Within HISS, YAuO2 (R-3m) is found to have a theoretical smallest direct gap of 3.948 eV and a hole mass (harmonic mean over directions) of 0.557 m_e.